- amorphous 43.9Nb$_2$O$_5$-56.1TiO$_2$ (mol%): r2SCAN with HSE06's shift (remark: a learned potential made the glass) theoretical Tauc gap 4.127 eV, refractive index at 633 nm 2.298